Computed values

Formula  System  Theory  Remark  Result
SiO2 on a Si(001) substrate (model #4)  Si dangling bond (backed by three Si, a model of the Pb1 centre) near the interface, distance from interface 2 into the Si: 0.8 Å  HISS  one site in one model; the same calculation in HSE06 failed its lab check  transition level above valence band of Si (+1/0) 0.01 eV; transition level above valence band of Si (0/-1) 1.36 eV
Si dangling bond back-bonded to two Si atoms and one O atom near the interface of the HfO2/nitrided SiO2/Si(001) stack  0.4 Å below the upper SiO2/Si(001) interface (interface 1), in the Si  HSE06  one site in one model; this method failed its lab check  transition level above valence band of Si (0/-1) 1.11 eV; transition level below conduction band of Si (0/-1) 0.02 eV; transition level above valence band of amorphous SiO2 (0/-1) 4.88 eV; transition level below conduction band of amorphous SiO2 (0/-1) 2.60 eV; transition level above valence band of amorphous HfO2 (0/-1) 4.18 eV; transition level below conduction band of amorphous HfO2 (0/-1) 1.38 eV